| Compound | Space group | Case | Functional | Calculated bandgap [eV] |
|---|---|---|---|---|
| (110) RuIrO4 surface | I41md, #109 | 4.5 Å film | r2SCAN+rVV10 | 0.00 |